Relaxed structures from a DFT study of interstitial H in amorphous In-Mg-Zn oxide (In:Mg:Zn = 3:1:2)

They can include metastable forms and reference structures, such as a clean host or a free molecule. Learned potentials proposed many of the starting structures, and made any amorphous part.

A periodic cell (HIn36Mg12O90Zn24, charge +1), relaxed in HSE06:
163
Lattice="12.8256 0 0 0 12.8256 0 0 0 12.8256" pbc="T T T"
In 1.562 10.091 0.003
Zn 2.117 3.097 0.218
O 4.468 11.856 0.311
O 11.731 7.747 0.648
O 9.778 11.627 0.572
In 3.27 5.758 0.941
Zn 6.519 5.59 1.047
In 10.819 9.723 0.991
In 6.019 8.553 1.149
O 2.166 1.373 1.23
In 12.19 2.647 1.225
In 11.05 5.74 1.164
O 7.663 7.277 1.239
Mg 0.542 12.59 1.243
O 12.594 10.69 1.277
O 10.427 3.724 1.418
O 7.591 4.041 1.468
O 7.285 10.391 1.522
O 7.018 0.514 1.577
O 4.959 6.77 1.555
O 1.807 9.138 1.833
In 9.561 0.588 1.856
Zn 0.602 7.463 1.924
O 11.782 0.772 2.046
O 2.863 3.915 1.956
In 5.653 11.727 2.136
Zn 6.883 2.357 2.305
O 12.596 5.731 2.502
In 3.563 1.892 2.734
O 2.311 6.574 2.707
O 4.99 9.479 2.673
O 9.833 9.162 2.763
Zn 8.673 7.528 2.87
O 9.885 6.047 2.989
O 8.761 2.084 3.146
O 0.242 3.025 3.082
In 3.272 8.363 3.071
O 1.285 12.177 3.147
O 4.263 12.7 3.236
O 5.325 2.648 3.299
In 0.61 10.195 3.307
In 9.025 4.135 3.371
In 1.504 4.694 3.407
In 8.547 10.63 3.441
O 12.491 8.32 3.616
O 9.604 12.366 3.697
In 0.529 1.153 3.77
O 6.641 10.989 4.149
In 11.603 6.299 4.34
O 7.488 7.551 4.471
O 2.508 9.952 4.524
O 2.5 1.517 4.576
In 5.984 8.957 4.561
Mg 10.966 9.177 4.583
Mg 8.76 0.988 4.707
O 7.379 4.114 4.687
In 2.92 12.129 4.716
O 4.279 7.75 4.823
O 12.016 10.832 4.894
Mg 6.134 2.607 5.019
O 2.853 4.593 5.071
O 0.121 4.919 5.125
O 10.261 4.253 5.157
Zn 11.065 12.473 5.198
O 9.209 9.866 5.338
Zn 6.945 5.786 5.419
Zn 11.888 3.229 5.524
O 7.061 0.93 5.599
O 12.364 1.295 5.559
Mg 4.04 6.005 5.61
O 10.837 7.561 5.813
Mg 3.16 2.844 5.882
Zn 8.918 7.975 5.993
Zn 3.425 9.109 6.031
In 6.209 11.765 6.03
O 9.854 0.774 6.328
O 1.51 12.004 6.414
O 5.565 9.687 6.461
Zn 0.249 10.55 6.485
O 4.272 12.254 6.462
O 4.976 2.693 6.58
In 1.408 5.05 6.732
O 5.545 5.595 6.83
O 8.274 6.188 6.791
Zn 1.029 1.043 7.045
In 9.563 4.527 7.114
O 2.891 6.565 7.103
Zn 9.281 10.533 7.184
O 1.778 3.071 7.255
In 8.051 1.104 7.487
O 7.705 11.692 7.495
O 11.563 3.562 7.564
Zn 4.647 1.142 7.723
Mg 6.054 3.846 7.741
O 0.142 9.097 7.683
O 0.221 6.34 7.844
Mg 11.452 7.58 7.796
Zn 11.064 0.592 7.913
O 3.05 9.434 7.871
H 11.908 2.778 8.04
O 8.068 3.28 7.999
O 8.835 8.729 7.967
O 10.931 11.331 7.998
Zn 1.626 7.794 8.14
In 2.829 11.593 8.106
O 2.857 0.861 8.328
Zn 4.99 9.295 8.317
In 7.623 7.12 8.45
O 10.31 5.831 8.606
In 4.216 6.074 8.65
O 6.316 0.927 8.719
O 12.71 1.217 8.706
Mg 12.158 5.017 8.922
O 5.658 7.594 9.131
O 9.358 0.887 9.183
Mg 1.813 2.385 9.173
O 5.008 4.305 9.328
In 12.462 10.241 9.434
In 6.866 11.87 9.436
O 5.005 10.874 9.492
O 1.288 11.461 9.478
O 11.161 8.582 9.697
Zn 9.963 11.914 9.681
O 2.525 6.701 9.795
Mg 8.705 2.624 9.863
O 0.632 3.827 9.851
Mg 9.284 8.941 9.982
O 8.528 10.741 10.207
O 8.216 7.251 10.432
Zn 10.096 5.525 10.515
In 0.545 0.201 10.669
O 10.168 3.542 10.8
O 12.138 5.904 10.789
O 11.55 11.78 10.793
O 2.11 1.612 11.015
Zn 12.097 3.086 11.112
Zn 6.253 7.292 11.061
O 0.717 9.135 11.15
In 1.385 5.244 11.185
Zn 2.501 7.959 11.205
O 7.352 2.928 11.319
In 5.226 3.808 11.328
In 12.023 7.803 11.428
In 4.901 10.601 11.565
O 6.721 12.066 11.551
O 3.234 4.412 12.026
O 5.98 5.651 11.976
O 6.353 9.09 11.979
Zn 10.664 0.133 12.142
O 12.14 1.379 12.114
O 3.402 9.333 12.089
O 9.575 9.075 12.195
O 4.933 1.948 12.316
In 3.269 0.579 12.407
In 6.869 1.13 12.393
O 9.642 5.7 12.431
Zn 8.69 7.365 12.429
In 8.13 10.668 12.379
O 1.534 12.087 12.42
O 1.76 6.745 12.627
In 8.969 3.579 12.675
O 0.32 3.921 12.717
O 9.133 1.385 12.755

A periodic cell (HIn36Mg12O90Zn24, charge -1), relaxed in r2SCAN:
163
Lattice="12.8256 0 0 0 12.8256 0 0 0 12.8256" pbc="T T T"
Zn 2.084 3.047 0.1
O 4.41 11.783 0.285
O 9.789 11.624 0.529
O 11.781 7.752 0.597
In 3.239 5.758 0.835
Zn 6.46 5.609 1.028
In 11.117 5.679 1.024
In 10.837 9.725 0.986
In 5.923 8.594 1.088
O 2.14 1.336 1.183
O 7.567 7.296 1.188
In 12.235 2.597 1.26
O 12.615 10.718 1.259
O 10.437 3.674 1.393
Mg 0.618 12.626 1.351
O 7.519 4.046 1.45
O 7.224 10.386 1.452
O 6.936 0.5 1.557
O 4.885 6.798 1.558
O 2.862 3.913 1.836
O 1.803 9.144 1.821
In 9.597 0.596 1.854
Zn 0.559 7.462 1.902
O 11.784 0.744 2.095
In 5.578 11.736 2.127
Zn 6.835 2.312 2.311
O 12.575 5.674 2.447
O 2.255 6.552 2.629
O 9.844 6.1 2.749
O 9.777 9.18 2.72
O 4.903 9.5 2.665
In 3.387 1.922 2.791
Zn 8.618 7.557 2.79
O 0.494 2.854 3.017
O 8.724 2.107 3.135
In 3.232 8.307 3.084
In 8.933 4.196 3.244
O 4.117 12.676 3.195
O 5.25 2.573 3.278
In 1.478 4.666 3.329
In 0.536 10.192 3.285
O 1.206 12.192 3.313
In 8.473 10.669 3.357
O 12.352 8.306 3.487
O 9.565 12.334 3.619
In 0.243 1.107 4.11
O 6.555 11.031 4.065
In 11.479 6.349 4.229
O 7.42 7.518 4.361
H 11.291 2.112 4.532
O 7.322 4.114 4.644
In 5.953 8.99 4.56
Mg 10.873 9.207 4.559
Mg 9.064 1.008 4.728
O 2.41 1.51 4.689
O 2.209 9.55 4.663
O 4.322 7.695 4.809
In 2.921 12.215 4.809
Mg 6.169 2.52 4.959
O 2.78 4.53 4.992
O 10.132 4.645 4.976
O 0.072 4.981 5.038
O 12.064 10.674 5.032
Zn 11.666 3.473 5.274
Zn 6.829 5.794 5.33
O 9.082 9.848 5.293
O 7.247 0.927 5.53
Mg 3.981 5.913 5.487
O 10.767 7.595 5.773
Zn 8.818 7.956 5.899
Mg 3.115 2.845 5.971
In 6.381 11.778 6.005
O 12.658 0.693 6.121
Zn 3.159 8.643 6.142
Zn 0.702 10.056 6.18
Zn 11.279 12.094 6.158
O 4.434 12.23 6.446
O 9.981 0.892 6.495
O 4.988 2.623 6.49
O 6.021 9.665 6.502
O 1.842 11.567 6.492
In 1.321 5.088 6.685
O 5.421 5.499 6.721
O 8.154 6.214 6.683
O 2.806 6.687 6.944
In 9.459 4.566 6.978
Zn 9.19 10.403 7.186
O 11.345 3.614 7.325
In 8.117 1.153 7.474
Zn 11.532 1.702 7.513
O 2.149 3.453 7.538
O 7.826 11.743 7.508
Zn 1.085 0.229 7.568
Zn 4.64 1.106 7.645
Mg 6.008 3.786 7.679
O 0.241 8.971 7.667
Mg 11.339 7.623 7.769
O 0.058 6.266 7.854
O 3.313 9.275 7.929
O 10.914 11.174 7.896
O 8.026 3.325 7.967
O 9.014 8.633 7.986
Zn 5.277 9.224 8.212
In 3.196 11.398 8.191
O 2.892 0.761 8.342
Zn 1.509 7.629 8.265
In 4.238 6.083 8.505
In 7.889 6.97 8.532
O 6.283 1.001 8.634
O 10.061 5.86 8.623
Mg 11.974 4.867 8.83
O 0.004 1.249 8.897
Mg 1.767 2.403 9.147
O 5.797 7.497 9.059
O 5.079 4.361 9.289
In 12.502 10.272 9.287
O 1.318 11.55 9.286
O 5.107 10.906 9.389
Zn 10.097 12.122 9.418
O 8.926 0.802 9.454
In 7.041 12.05 9.464
O 2.525 6.658 9.706
O 11.217 8.611 9.664
O 0.486 3.796 9.839
Mg 8.588 2.681 9.855
Mg 9.355 9.015 10.017
O 8.644 10.818 10.2
Zn 10.054 5.545 10.545
O 8.264 7.31 10.516
In 0.544 0.19 10.719
O 11.562 11.784 10.685
O 10.126 3.537 10.75
O 12.049 5.918 10.758
Zn 6.261 7.289 11.009
O 0.807 9.174 11.049
O 2.097 1.673 11.06
Zn 12.026 3.02 11.102
In 1.301 5.218 11.107
Zn 2.556 7.949 11.104
O 7.302 3.001 11.336
In 5.189 3.827 11.28
In 12.099 7.844 11.379
In 4.941 10.617 11.474
O 6.684 12.068 11.551
O 3.175 4.41 11.921
O 6.365 9.094 11.908
O 5.876 5.699 11.978
O 3.462 9.293 12.033
Zn 10.613 0.083 12.062
O 12.077 1.353 12.138
O 9.611 9.065 12.191
O 4.922 1.943 12.253
In 8.146 10.671 12.331
In 3.29 0.569 12.396
In 6.868 1.148 12.384
O 9.577 5.672 12.431
O 1.534 12.074 12.411
O 1.725 6.766 12.505
Zn 8.694 7.384 12.471
O 9.087 1.373 12.747
In 8.951 3.56 12.673
O 0.256 3.939 12.704
In 1.61 10.07 12.803

A periodic cell (HIn36Mg12O90Zn24, charge -1), relaxed in HSE06:
163
Lattice="12.8256 0 0 0 12.8256 0 0 0 12.8256" pbc="T T T"
Zn 2.113 3.06 0.137
O 4.425 11.804 0.262
O 9.783 11.629 0.534
O 11.757 7.752 0.588
In 3.229 5.761 0.851
Zn 6.48 5.607 0.99
In 10.827 9.732 0.99
In 11.071 5.708 1.069
In 5.924 8.585 1.097
O 2.184 1.342 1.179
O 7.572 7.306 1.188
In 12.235 2.613 1.255
O 12.597 10.72 1.273
O 10.452 3.69 1.382
Mg 0.613 12.634 1.351
O 6.894 0.522 1.543
O 7.542 4.046 1.453
O 4.897 6.776 1.499
O 7.204 10.398 1.451
O 1.79 9.16 1.823
In 9.615 0.606 1.86
O 2.873 3.929 1.864
Zn 0.542 7.473 1.913
O 11.786 0.764 2.087
In 5.574 11.747 2.116
Zn 6.841 2.325 2.316
O 12.561 5.684 2.452
O 2.251 6.565 2.628
O 9.758 9.191 2.713
O 4.898 9.464 2.67
In 3.403 1.913 2.794
O 9.829 6.095 2.788
Zn 8.607 7.561 2.8
O 0.507 2.858 2.999
O 8.737 2.112 3.14
In 3.201 8.324 3.101
O 4.105 12.651 3.192
O 5.251 2.552 3.292
In 8.924 4.191 3.271
In 1.471 4.674 3.328
In 0.52 10.204 3.285
O 1.193 12.202 3.321
In 8.465 10.67 3.362
O 12.335 8.314 3.482
O 9.537 12.34 3.605
In 0.251 1.126 4.101
O 6.551 11.018 4.062
In 11.48 6.352 4.244
O 7.415 7.527 4.378
H 11.316 2.118 4.521
O 7.306 4.117 4.635
In 5.942 8.983 4.558
Mg 10.866 9.209 4.555
Mg 9.043 1.002 4.727
O 2.419 1.521 4.676
O 2.169 9.513 4.667
O 4.312 7.693 4.804
In 2.919 12.244 4.814
Mg 6.165 2.523 4.969
O 2.769 4.546 4.993
O 10.116 4.646 5.001
O 0.071 4.992 5.034
O 12.06 10.668 5.024
Zn 11.658 3.489 5.295
Zn 6.834 5.793 5.35
O 9.084 9.849 5.288
O 7.236 0.925 5.538
Mg 3.974 5.918 5.493
O 10.773 7.599 5.772
Zn 8.824 7.951 5.906
Mg 3.114 2.855 5.961
In 6.374 11.771 5.996
O 12.658 0.696 6.104
Zn 3.161 8.639 6.142
Zn 11.279 12.097 6.149
Zn 0.693 10.049 6.177
O 4.436 12.228 6.433
O 9.97 0.895 6.483
O 4.979 2.627 6.494
O 6.005 9.668 6.485
O 1.846 11.563 6.475
In 1.328 5.086 6.673
O 5.409 5.494 6.72
O 8.154 6.207 6.712
In 9.459 4.564 7.005
O 2.812 6.677 6.958
Zn 9.182 10.402 7.185
O 11.336 3.613 7.337
In 8.114 1.146 7.473
Zn 11.533 1.699 7.506
O 2.103 3.425 7.505
O 7.809 11.737 7.502
Zn 1.083 0.23 7.556
Zn 4.646 1.097 7.638
Mg 6.001 3.786 7.68
O 0.246 8.971 7.684
O 0.061 6.26 7.833
Mg 11.349 7.631 7.774
O 3.322 9.294 7.917
O 10.914 11.17 7.887
O 8.025 3.317 7.968
O 9.035 8.628 7.986
Zn 5.279 9.235 8.211
In 3.183 11.397 8.18
O 2.893 0.741 8.325
Zn 1.507 7.61 8.269
In 4.252 6.09 8.508
In 7.92 6.979 8.548
O 6.29 0.985 8.628
O 10.06 5.848 8.642
Mg 12.002 4.866 8.821
O 0.001 1.237 8.895
O 5.81 7.493 9.041
Mg 1.759 2.386 9.133
O 5.06 4.355 9.281
In 12.495 10.27 9.291
O 1.311 11.535 9.282
O 8.933 0.8 9.435
O 5.107 10.91 9.401
Zn 10.094 12.109 9.412
In 7.038 12.046 9.46
O 2.545 6.662 9.711
O 11.223 8.614 9.686
O 0.507 3.798 9.838
Mg 8.595 2.667 9.862
Mg 9.363 9.028 10.029
O 8.636 10.819 10.201
O 8.256 7.349 10.515
Zn 10.105 5.508 10.56
In 0.552 0.177 10.712
O 12.083 5.92 10.742
O 11.566 11.788 10.674
O 10.136 3.515 10.768
O 2.108 1.631 11.028
Zn 6.261 7.299 10.997
Zn 12.053 3.002 11.1
In 1.322 5.199 11.115
Zn 2.538 7.953 11.119
O 0.792 9.175 11.078
O 7.319 2.984 11.344
In 5.198 3.825 11.266
In 12.112 7.829 11.383
In 4.943 10.616 11.477
O 6.7 12.072 11.545
O 3.196 4.414 11.94
O 5.93 5.673 11.934
O 6.337 9.09 11.926
O 3.439 9.327 12.013
Zn 10.631 0.077 12.075
O 12.096 1.34 12.142
O 4.925 1.942 12.21
O 9.594 9.088 12.21
In 8.143 10.683 12.339
In 3.292 0.574 12.38
In 6.862 1.146 12.379
O 9.587 5.676 12.432
O 1.529 12.078 12.427
O 1.732 6.746 12.501
Zn 8.697 7.39 12.462
In 8.961 3.549 12.68
O 0.297 3.906 12.696
O 9.088 1.374 12.775
In 1.606 10.083 12.808

A periodic cell (HIn36Mg12O90Zn24, charge -1), relaxed in r2SCAN:
163
Lattice="12.8256 0 0 0 12.8256 0 0 0 12.8256" pbc="T T T"
O 4.426 11.828 0.117
O 9.873 11.586 0.51
O 11.791 7.733 0.609
In 3.189 5.636 0.884
Zn 6.491 5.596 1.026
In 11.155 5.624 1.004
In 5.979 8.575 1.021
In 10.909 9.705 1.007
O 7.584 7.268 1.199
O 12.699 10.73 1.175
Mg 0.641 12.651 1.209
O 1.69 1.544 1.363
In 12.357 2.623 1.381
O 10.455 3.611 1.398
O 7.259 10.39 1.398
O 6.845 0.513 1.521
O 7.508 4.017 1.476
O 4.811 6.832 1.549
In 9.67 0.574 1.809
O 1.871 9.131 1.793
Zn 0.571 7.449 1.9
O 2.769 3.861 1.96
In 5.527 11.726 2.022
O 11.821 0.735 2.114
Zn 6.799 2.296 2.336
O 12.567 5.673 2.493
O 4.944 9.531 2.551
In 3.385 1.878 2.742
O 2.225 6.487 2.675
O 9.799 9.149 2.698
O 9.852 6.038 2.809
Zn 8.658 7.513 2.794
In 3.38 8.169 2.832
O 8.718 2.034 3.062
In 8.994 4.101 3.249
O 1.344 12.153 3.181
O 4.16 12.677 3.216
O 5.217 2.588 3.315
In 0.663 10.192 3.26
In 8.449 10.622 3.302
O 0.015 2.992 3.465
In 1.438 4.632 3.461
O 12.424 8.384 3.487
O 9.539 12.284 3.549
In 0.415 1.009 3.917
O 6.543 11.003 4.06
In 11.47 6.279 4.256
O 7.406 7.486 4.335
In 5.951 8.961 4.467
Mg 10.938 9.272 4.537
Mg 8.864 0.903 4.623
O 2.455 1.523 4.685
O 7.379 4.002 4.677
O 4.275 7.7 4.668
O 2.323 9.928 4.782
In 2.964 12.17 4.849
O 10.296 4.35 4.939
Mg 6.079 2.485 5.033
O 12.088 10.849 4.981
O 2.755 4.487 5.13
O 0.11 5.09 5.174
O 9.091 9.82 5.243
Zn 6.843 5.714 5.287
Zn 11.917 3.294 5.409
O 7.124 0.858 5.523
Mg 3.959 5.953 5.457
O 10.806 7.619 5.743
O 12.491 1.238 5.832
Zn 8.837 7.944 5.877
In 6.241 11.734 5.998
Zn 11.256 12.326 6.026
Zn 3.336 8.818 6.078
Mg 3.15 2.845 6.188
Zn 0.723 10.29 6.185
O 9.933 0.971 6.261
O 5.588 9.645 6.381
O 5.401 5.388 6.621
O 8.218 6.166 6.583
O 1.726 11.901 6.594
O 5.015 2.469 6.72
O 4.38 12.332 6.674
In 1.364 5.294 6.763
In 9.501 4.494 6.901
O 2.873 6.829 6.916
Zn 9.243 10.426 7.103
Zn 1.029 0.766 7.199
In 8.166 1.112 7.397
O 11.38 3.619 7.41
O 7.788 11.706 7.433
H 2.45 1.542 7.587
O 0.283 9.097 7.6
Mg 6.09 3.802 7.663
Mg 11.504 7.764 7.675
O 10.932 11.267 7.753
O 8.041 3.306 7.892
O 2.547 4.024 7.909
O 8.834 8.671 7.924
Zn 11.156 1.771 7.971
O 0.084 6.397 7.957
O 3.2 9.326 7.968
Zn 4.834 1.06 8.073
Zn 5.193 8.969 8.192
Zn 1.663 7.843 8.272
In 3.108 11.42 8.289
In 4.04 5.761 8.483
In 7.905 6.867 8.473
O 9.957 5.805 8.63
O 0.048 1.332 8.8
O 6.672 1.008 8.901
Mg 11.888 5.011 8.86
O 5.768 7.258 8.974
O 9.594 1.129 9.07
Mg 1.631 2.694 9.154
In 12.519 10.342 9.246
O 5.221 4.285 9.323
Zn 10.124 12.123 9.344
O 5.388 10.472 9.397
O 1.335 11.575 9.403
In 6.974 11.818 9.395
O 11.19 8.699 9.54
O 3.981 0.052 9.574
O 2.488 6.654 9.737
Mg 8.533 2.649 9.802
O 0.327 3.904 9.9
Mg 9.304 9.008 9.899
O 8.749 10.88 10.139
O 8.284 7.269 10.478
Zn 9.942 5.56 10.581
O 11.567 11.824 10.636
In 0.504 0.274 10.652
O 10.034 3.556 10.788
O 11.932 6.013 10.818
Zn 6.249 7.203 10.911
O 2.023 1.828 10.963
O 0.773 9.165 11.066
Zn 11.91 3.094 11.206
In 1.2 5.291 11.173
Zn 2.527 7.914 11.159
In 5.197 3.813 11.312
O 7.295 2.946 11.359
In 11.942 7.966 11.355
In 4.997 10.516 11.431
O 6.765 12.006 11.514
In 3.469 0.44 11.636
O 6.445 9.002 11.866
Zn 10.625 0.094 12.017
O 3.128 4.36 11.956
O 5.859 5.684 12.012
O 3.473 9.265 12.04
O 12.089 1.365 12.126
O 9.693 9.039 12.129
O 4.861 1.926 12.215
In 6.818 1.092 12.347
In 8.235 10.673 12.303
O 1.646 12.179 12.313
Zn 8.691 7.395 12.45
O 9.53 5.657 12.504
O 1.74 6.747 12.591
O 9.081 1.297 12.704
In 8.935 3.513 12.698
Zn 2.073 2.875 12.771
O 0.162 4.01 12.76
In 1.656 10.143 12.754

A periodic cell (HIn36Mg12O90Zn24, charge -1), relaxed in HSE06:
163
Lattice="12.8256 0 0 0 12.8256 0 0 0 12.8256" pbc="T T T"
O 4.456 11.827 0.081
O 9.889 11.592 0.528
O 11.772 7.727 0.616
In 3.158 5.6 0.878
Zn 6.51 5.584 0.993
In 5.998 8.57 1.03
In 10.927 9.715 1.023
In 11.053 5.689 1.111
O 7.581 7.26 1.214
O 12.712 10.744 1.158
Mg 0.663 12.676 1.19
O 1.743 1.544 1.351
In 12.371 2.652 1.367
O 10.481 3.642 1.388
O 7.257 10.402 1.401
O 6.803 0.523 1.499
O 7.526 4.005 1.484
O 4.778 6.832 1.494
In 9.705 0.581 1.827
O 1.896 9.158 1.791
O 2.79 3.878 2.017
Zn 0.531 7.48 1.965
In 5.516 11.732 2.003
O 11.838 0.768 2.094
Zn 6.795 2.285 2.333
O 4.953 9.513 2.538
O 12.506 5.705 2.557
O 2.182 6.489 2.641
In 3.391 1.882 2.741
O 9.782 9.153 2.684
Zn 8.632 7.53 2.819
In 3.399 8.127 2.753
O 9.791 6.02 2.884
O 8.724 2.027 3.072
O 1.334 12.188 3.179
O 4.149 12.662 3.203
O 5.22 2.563 3.324
In 8.952 4.08 3.286
In 0.694 10.233 3.252
In 8.449 10.622 3.309
O 0.037 3.011 3.416
In 1.429 4.643 3.468
O 12.433 8.479 3.456
O 9.52 12.289 3.543
In 0.432 1.048 3.893
O 6.55 10.978 4.07
In 11.414 6.18 4.335
O 7.385 7.499 4.361
In 5.924 8.956 4.453
Mg 10.956 9.278 4.521
Mg 8.843 0.892 4.63
O 4.237 7.71 4.625
O 2.461 1.538 4.677
O 7.358 3.998 4.696
O 2.308 10 4.812
In 2.96 12.194 4.849
Mg 6.071 2.472 5.04
O 10.269 4.317 4.975
O 12.078 10.873 4.984
O 2.742 4.525 5.132
O 0.096 5.028 5.209
O 9.112 9.812 5.234
Zn 6.838 5.716 5.317
O 7.112 0.845 5.535
Zn 11.895 3.256 5.459
Mg 3.943 5.983 5.462
O 10.827 7.612 5.726
O 12.476 1.277 5.787
Zn 8.851 7.941 5.883
In 6.233 11.716 5.996
Zn 11.236 12.332 6.017
Zn 3.357 8.873 6.052
Mg 3.153 2.878 6.177
Zn 0.708 10.326 6.184
O 9.911 0.962 6.266
O 5.547 9.627 6.359
O 5.376 5.386 6.615
O 8.226 6.159 6.604
O 1.71 11.946 6.598
O 4.373 12.312 6.646
O 5.003 2.466 6.717
In 1.369 5.314 6.767
In 9.473 4.474 6.942
O 2.872 6.845 6.917
Zn 9.248 10.421 7.098
Zn 1 0.808 7.17
In 8.154 1.094 7.403
O 11.34 3.617 7.449
O 7.774 11.68 7.422
H 2.433 1.588 7.567
O 0.287 9.123 7.61
Mg 6.071 3.799 7.658
Mg 11.528 7.808 7.666
O 10.931 11.266 7.756
O 8.018 3.282 7.903
O 2.544 4.044 7.9
O 0.068 6.409 7.931
O 8.893 8.65 7.92
Zn 4.835 1.026 8.046
Zn 11.136 1.782 8.03
O 3.202 9.353 7.96
Zn 5.186 8.973 8.197
Zn 1.68 7.864 8.258
In 3.057 11.43 8.263
In 4.04 5.761 8.473
In 7.938 6.876 8.489
O 9.912 5.759 8.672
O 0.044 1.332 8.798
O 6.659 0.958 8.88
Mg 11.888 5.03 8.858
O 5.792 7.249 8.954
O 9.572 1.12 9.079
Mg 1.634 2.695 9.134
O 5.209 4.286 9.314
In 12.506 10.339 9.266
Zn 10.126 12.114 9.344
O 5.454 10.433 9.428
O 1.314 11.559 9.408
In 6.997 11.794 9.399
O 3.97 0.005 9.543
O 11.209 8.691 9.571
O 2.502 6.66 9.72
Mg 8.548 2.655 9.813
O 0.341 3.912 9.879
Mg 9.325 9.01 9.913
O 8.763 10.871 10.144
O 8.286 7.302 10.482
In 0.514 0.267 10.64
Zn 9.97 5.534 10.619
O 11.572 11.835 10.631
O 10.05 3.537 10.823
O 11.95 6.003 10.805
O 2.043 1.799 10.917
Zn 6.253 7.194 10.896
O 0.763 9.16 11.093
Zn 11.941 3.092 11.206
In 1.223 5.271 11.156
Zn 2.518 7.911 11.162
In 5.209 3.801 11.291
O 7.319 2.926 11.369
In 11.972 7.936 11.37
In 5.018 10.492 11.433
O 6.806 12.002 11.516
In 3.487 0.417 11.592
O 6.429 8.974 11.887
Zn 10.656 0.09 12.043
O 3.156 4.339 11.958
O 5.899 5.651 11.986
O 3.454 9.293 12.002
O 12.12 1.353 12.114
O 4.879 1.901 12.137
O 9.687 9.061 12.165
In 6.825 1.082 12.335
In 8.259 10.689 12.323
O 1.668 12.182 12.299
Zn 8.681 7.414 12.445
O 9.521 5.669 12.526
O 1.752 6.714 12.555
O 9.099 1.298 12.746
Zn 2.072 2.834 12.712
In 8.953 3.495 12.716
O 0.264 3.942 12.728
In 1.661 10.156 12.749

A periodic cell (HIn36Mg12O90Zn24, charge -1), relaxed in r2SCAN:
163
Lattice="12.8256 0 0 0 12.8256 0 0 0 12.8256" pbc="T T T"
O 4.471 11.784 0.28
O 9.709 11.652 0.47
O 11.789 7.89 0.735
In 11.029 5.917 0.873
In 10.79 9.76 0.898
Mg 0.44 0.035 1
In 3.192 5.608 1.05
Zn 6.508 5.574 0.961
In 5.816 8.521 1.068
O 2.197 1.33 1.2
O 7.522 7.322 1.211
O 10.384 3.824 1.315
O 12.442 10.951 1.266
O 7.527 4.001 1.449
O 6.899 0.506 1.475
O 4.903 6.648 1.502
O 7.199 10.354 1.475
In 9.74 0.651 1.757
In 12.281 3.183 1.788
O 1.694 9.227 1.847
Zn 0.545 7.459 1.927
O 11.889 1.097 2.121
O 2.65 3.851 2.102
In 5.604 11.714 2.101
Zn 6.845 2.272 2.257
O 12.535 5.468 2.384
O 9.821 9.177 2.701
O 4.86 9.439 2.663
In 3.495 1.895 2.789
O 9.846 6.135 2.782
O 2.212 6.604 2.779
Zn 8.626 7.589 2.754
O 8.757 2.066 3.04
In 9.022 4.155 3.108
In 3.086 8.443 3.161
In 0.4 10.299 3.151
O 1.298 12.182 3.2
O 5.311 2.704 3.273
In 8.505 10.658 3.294
O 4.264 12.708 3.286
O 9.621 12.327 3.503
In 1.507 4.786 3.636
O 12.458 8.284 3.585
O 0.192 3.054 3.727
In 0.375 1.006 3.945
O 6.591 10.968 4.046
In 11.502 6.262 4.215
O 7.401 7.419 4.355
In 5.982 8.912 4.471
Mg 8.867 0.907 4.588
O 2.447 1.49 4.644
Mg 10.913 9.161 4.551
O 10.419 4.285 4.729
O 2.327 9.903 4.696
O 4.213 7.743 4.844
In 2.888 12.14 4.757
O 7.603 3.99 4.865
O 12.017 10.772 4.936
Mg 6.147 2.539 4.987
O 2.825 4.591 5.243
O 9.053 9.754 5.24
O 0.151 5.216 5.303
Zn 6.869 5.752 5.376
O 7.107 0.861 5.468
Zn 11.996 3.331 5.498
Mg 3.933 6.052 5.705
O 10.812 7.521 5.74
Zn 8.889 7.853 5.821
O 12.428 1.164 5.854
In 6.199 11.766 5.925
Zn 11.22 12.276 5.939
Mg 3.084 2.804 5.978
Zn 3.563 9.185 6.051
Zn 0.679 10.139 6.088
O 9.841 0.881 6.275
O 5.536 9.725 6.343
O 4.934 2.527 6.524
In 9.229 4.191 6.476
O 1.562 11.845 6.499
O 4.273 12.232 6.483
O 5.469 5.361 6.648
O 8.37 6.096 6.602
In 1.389 5.071 6.952
Zn 9.182 10.348 7.106
Zn 1.06 0.835 7.194
O 11.061 3.433 7.314
In 8.041 1.039 7.407
O 1.734 3.093 7.394
O 2.857 6.534 7.396
O 7.709 11.615 7.418
O 0.232 8.919 7.507
Zn 4.594 1.051 7.735
Mg 5.964 3.691 7.687
O 10.864 11.294 7.697
Mg 11.269 7.572 7.802
Zn 11.102 1.532 7.85
O 7.93 3.22 7.868
O 3.197 9.375 7.903
O 9.33 8.593 7.958
O 12.706 6.029 8.136
In 2.921 11.491 8.183
Zn 5.194 9.156 8.301
O 2.804 0.788 8.408
O 6.215 7.551 8.372
Zn 1.829 8.046 8.366
In 8.199 6.888 8.503
In 4.616 6.153 8.568
O 6.305 0.85 8.652
O 12.779 1.149 8.827
O 10.082 5.878 8.828
Mg 11.598 4.479 8.875
H 0.368 6.371 8.933
In 12.319 10.322 8.972
O 9.44 1.065 9.061
Mg 1.628 2.401 9.261
O 4.984 4.23 9.263
Zn 9.996 12.08 9.349
O 4.967 10.817 9.404
In 6.859 11.792 9.377
O 1.309 11.182 9.508
Mg 8.707 2.767 9.725
O 11.371 8.6 9.745
O 0.353 3.83 9.974
O 1.339 7.132 10.053
Mg 9.456 9.026 10.079
O 8.624 10.835 10.09
O 4.342 7.384 10.201
O 8.12 7.507 10.471
O 11.485 11.674 10.536
In 0.551 0.026 10.618
O 10.278 3.584 10.665
Zn 10.185 5.683 10.715
Zn 6.15 7.307 10.893
O 2.063 1.621 11.069
O 7.368 2.917 11.203
Zn 12.009 2.815 11.326
In 5.178 3.834 11.287
Zn 2.861 7.621 11.335
In 1.077 5.223 11.366
In 12.597 8.076 11.415
In 4.775 10.511 11.493
O 6.656 12.043 11.464
O 11.914 6.061 11.587
O 6.119 5.586 11.885
O 6.3 9.123 11.943
O 3.139 4.374 12.033
Zn 10.59 12.793 11.952
O 12.171 1.037 12.113
O 4.924 1.931 12.216
O 9.491 9.106 12.187
O 3.298 9.289 12.172
In 6.879 1.118 12.291
In 8.031 10.654 12.326
In 3.308 0.505 12.387
O 9.322 5.676 12.436
Zn 8.507 7.428 12.385
O 1.58 12.021 12.354
In 8.914 3.57 12.589
O 9.139 1.394 12.666
O 1.776 6.689 12.743
In 1.357 9.99 12.693
Zn 2.075 2.892 12.811
O 0.28 3.699 12.796
